Crystal  Symmetry  Functional  Result
monoclinic Ga2 O9 Tb4  #14  DFT-r2SCAN  density 7.19 g/cm³; energy above competing phases 43 meV/atom
half-Heusler HfIrBi  #216  r²SCAN+rVV10  density 14.74 g/cm³; energy above competing phases 7 meV/atom; cohesive energy 6.30 eV/atom; states at Fermi level 0.00 per eV per atom
monoclinic Ag2 Ga2 Se1 Te3  #5  r²SCAN+rVV10  density 5.92 g/cm³; energy above competing phases 9 meV/atom; cohesive energy 3.17 eV/atom
SnF3  R-3  r²SCAN+rVV10  density 4.61 g/cm³; energy above competing phases 35 meV/atom; cohesive energy 4.10 eV/atom